Q: What does DFT (r2SCAN) give for Cd₃Mg₂Se₃Te₂ (R3m)?
A: The formation energy is -0.91 eV/atom.

Task: estimate the mBEEF result for Ta4NiPt3Si4 (P-43m).
Answer: formation energy -0.38 eV/atom